Simulation summary

| Formula | Symmetry | Functional | Surface energy [J/m^2] |
|---|---|---|---|
| rhombohedral Bi4PtTe3(10-17) surface | R3m | r2SCAN+rVV10 | 0.33 |